HSE gives YHf2N3 (No. 71) a theoretical VBM–CBM gap of 0.00 eV. r²SCAN predicts that La2Pd3Ga (No. 69) has an occupation n_5d per La atom of 2.0, a lanthanum 5d band centre (filled states only, Fermi level at zero) of -2.37 eV, an occupation n_4f per La atom of 0.2, a lanthanum 4f band centre (filled states only, Fermi level at zero) of -2.05 eV, an occupation n_4d per Pd atom of 9.3 and a palladium 4d band centre (filled states only, Fermi level at zero) of -3.08 eV.